First-principles data

* Zn2GeSiSb4 in I-42m: PET-OMat-S (machine-learned potential) (remark: metallic, and in good metals electrons carry most of the heat; the lattice part leaves out scattering by electrons, so may be too high) lowest optical-branch frequency at the BZ center (negative for an imaginary mode) 49.10 1/cm, κ_l,avg (300 K) 11.62 W/mK, phonon thermal conductivity κ_ph in the plane normal to c at 300 K 12.04 W/mK, lattice thermal conductivity in the c direction at 300 K 10.76 W/mK, isotopically pure lattice thermal conductivity κ_pure at 300 K, averaged over x, y and z 11.91 W/mK
* BaSrPt2As2 in P-3m1: HSE06 lowest optical-branch frequency at the BZ center (negative for an imaginary mode) 50.11 1/cm
* Ca2In2S5 in P-3m1, -1.6% isotropic strain within the (0001) plane: HSE06+D3 lowest optical-branch frequency at the BZ center (negative for an imaginary mode) 27.31 1/cm
* PtIr2CuAl4 in P4mm: PET-OMat-S (machine-learned potential) lowest optical-branch frequency at the BZ center (negative for an imaginary mode) 58.23 1/cm
* KLi2P in R-3m: PET-OMat-S (machine-learned potential) lowest optical-branch frequency at the BZ center (negative for an imaginary mode) 59.17 1/cm
* Sc3In2GaN6 in Amm2: SevenNet-l3i5 (machine-learned potential) lowest optical-branch frequency at the BZ center (negative for an imaginary mode) -74.12 1/cm
* Nb4ZnGaC2 in P-6m2: SevenNet-0 (machine-learned potential) lowest optical-branch frequency at the BZ center (negative for an imaginary mode) 54.66 1/cm
* Mg2Cd3S3Te2 in R3m: PBEsol lowest optical-branch frequency at the BZ center (negative for an imaginary mode) 23.60 1/cm
* Li3TaO4 in C2/m: PBEsol lowest optical-branch frequency at the BZ center (negative for an imaginary mode) 108.9 1/cm, κ_l,avg (300 K) 7.604 W/mK, isotopically pure lattice thermal conductivity κ_pure at 300 K, averaged over x, y and z 7.625 W/mK
* HfMoS3Te in P3m1: r²SCAN+rVV10 lowest optical-branch frequency at the BZ center (negative for an imaginary mode) 22.47 1/cm
* CoNiGe4 in R-3m, P = 7.5 GPa: MACE-MPA-0 (machine-learned potential) lowest optical-branch frequency at the BZ center (negative for an imaginary mode) 72.31 1/cm
* AlBP2 in P3m1: HSE06 lowest optical-branch frequency at the BZ center (negative for an imaginary mode) 85.59 1/cm
* In5P2AsN2 in R3m: r2SCAN lowest optical-branch frequency at the BZ center (negative for an imaginary mode) 34.37 1/cm
* InGaB2N4 in Amm2, uniaxial strain ∥ [010]: +3.6%: r2SCAN lowest optical-branch frequency at the BZ center (negative for an imaginary mode) -274.5 1/cm, relative permittivity ε_r (electronic contribution, averaged over directions) 5.948, mean long-wavelength refractive index 2.439
* LaPtGe3 in I4mm, +3% strain along [001], no Poisson relaxation: MACE-MPA-0 (machine-learned potential) lowest optical-branch frequency at the BZ center (negative for an imaginary mode) 66.11 1/cm
* CuInGeS4 in I-4, +1% biaxial strain in the (100) plane: PBEsol lowest optical-branch frequency at the BZ center (negative for an imaginary mode) 82.23 1/cm
* SrMn2Sb2 in P-3m1, +2% isotropic strain within the (0001) plane: PBEsol (remark: not the ground state) lowest optical-branch frequency at the BZ center (negative for an imaginary mode) -31.94 1/cm
* InGaS2 in P2_1/m: HSE06 lowest optical-branch frequency at the BZ center (negative for an imaginary mode) 37.02 1/cm
* FeMn3B2 in Fmm2, +2% isotropic strain within the (001) plane: r2SCAN lowest optical-branch frequency at the BZ center (negative for an imaginary mode) 242.9 1/cm
* In3Ga2AsSb4 in R3m, uniaxial strain ∥ [0001]: -1.5%: PET-OMAD-S (machine-learned potential) lowest optical-branch frequency at the BZ center (negative for an imaginary mode) 25.86 1/cm
* Ba4SnSiSe8 in Pm, lattice parameters set to Ba4SnSiS8 values: PBEsol lowest optical-branch frequency at the BZ center (negative for an imaginary mode) 40.41 1/cm
* Pb4CdSTe4 in R-3m, uniaxial strain ∥ [1-100]: +1%: MACE-MPA-0 (machine-learned potential) lowest optical-branch frequency at the BZ center (negative for an imaginary mode) 18.54 1/cm
* NaCuS in P4/nmm: PET-OMAD-S (machine-learned potential) lowest optical-branch frequency at the BZ center (negative for an imaginary mode) 90.67 1/cm
* MnRh2Al3 in P4/mmm, +3% equibiaxial strain in (110), other strain components zero: MACE-MPA-0 (machine-learned potential) lowest optical-branch frequency at the BZ center (negative for an imaginary mode) 79.65 1/cm